compound	case	method	remark	co-adsorption energy of both molecules before reaction (negative if bound) [eV]
α-cristobalite SiO2(101) with 4.9 single silanols per nm²	etch step (*O)2SnF2 + HF(g) + H2O(g) → (*O)SnF3···*OH + H2O(g) (HF adding across the Sn-O back bond, with H2O as the proton's relay; once the site has reacted with 1 HF; Sn in place of the reacting Si atom; the site also has a dative bond to *OH), 1.63 nm² cell	RPBE//r²SCAN+rVV10	not checked against measurements	-0.79